| Crystal | Space group | System | Functional | Remark | Result | measured |
|---|---|---|---|---|---|---|
| Rh5Sn | Cmmm | - | HSE06 hybrid DFT | - | atomic volume 14.4 Å^3/atom | - |
| Al2In2N2PAs | Cm | - | DFT (PBEsol) | - | electronic density of states near the Fermi level (within about 0.4 eV) 0.145 states/eV per atom; frequency of the highest optical mode at Γ in the computed cell 666.0 cm-1; energy of mixing ΔE_mix (reference states: In4N2PAs and Al4N2PAs, both in space group Cm) 3.740 meV atom⁻¹ | - |
| In3AlSe6 | Cm | - | rVV10 | without LO-TO splitting | highest phonon wavenumber at q = 0 (without LO–TO splitting) 407 cm-1 | - |
| VSSe | P3m1 | on the lattice of HfSSe | DFT-LDA | - | net magnetic moment μ 0.29 μB/atom | - |
| L10 MnNi | - | - | r2SCAN+SOC | - | electronic density of states near the Fermi level (within about 0.2 eV) 0.501 states/eV per atom; largest atomic spin magnetic moment 3.839 μ_B; max. abs. orbital moment on a single atom 0.047 μ_B | - |
| GeSi7 | Cm | -1.6% isotropic strain within the (001) plane | HSE06 hybrid DFT | - | atomic volume 20.0 Å^3/atom | - |
| BaAuIn3 | I4mm | +2% biaxial strain in the (110) plane | HSE06 hybrid DFT | - | electronic density of states near the Fermi level (within about 0.2 eV) 0.358 states/eV per atom; strain energy E_s 5.748 meV atom⁻¹; average of the two in-plane principal stresses (tension taken as positive) 1.605 GPa | - |
| VPtNi | P-6m2 | - | PET-OMat-S (machine-learned potential) | without LO-TO splitting | highest phonon wavenumber at q = 0 (without LO–TO splitting) 266 cm-1 | - |
| post-perovskite calcium tin oxide | - | under uniaxial strain of +2% in the [100] direction | QSGW | - | theoretical band gap 5.43 eV | unstrained CaSnO3 (orthorhombic perovskite, Pnma): band gap 4.4 eV |
| InAlSe2 | Cm | - | DFT-LDA | doubtful: it includes the strain energy of another functional's geometry | formation enthalpy -0.59 eV atom⁻¹ | - |
| Mg6SSe2Te3 | Pm | -1.2% isotropic strain within the (100) plane | HSE06 hybrid DFT | - | theoretical minimum vertical band gap 2.819 eV | - |
| NdIr2 | Fd-3m | - | DFT-LDA | - | electronic density of states near the Fermi level (within about 0.4 eV) 3.053 states/eV per atom; electron spin polarization in an energy window around E_F 80.69 %; largest atomic spin magnetic moment 3.113 μ_B | - |
| LaPt2Al | R-3m | - | r2SCAN+SOC | - | electronic density of states near the Fermi level (within about 0.2 eV) 0.507 states/eV per atom; average electron speed at the Fermi level 5.124 10⁵ m/s | - |
| CaAl2S4 (calcium thioaluminate) | I422 | - | DFT (PBEsol) | - | elastic tensor component C33 147.0 GPa; elastic tensor component C44 26.46 GPa; Poisson's ratio (Voigt–Reuss–Hill average) 0.254; longitudinal sound velocity v_l (polycrystalline) 5.612 km/s; shear sound speed (polycrystalline) 3.223 km/s; θ_D from the mean sound velocity 385.2 K | - |
| TiPd2 | I4/mmm | under uniaxial strain of +2% in the [100] direction | DFT-LDA | - | atomic volume 14.4 Å^3/atom | - |
| HfZrB4 | P6/mmm | on the lattice of HfTaB4 | r2SCAN meta-GGA | - | electronic density of states near the Fermi level (within about 0.2 eV) 0.089 states/eV per atom | - |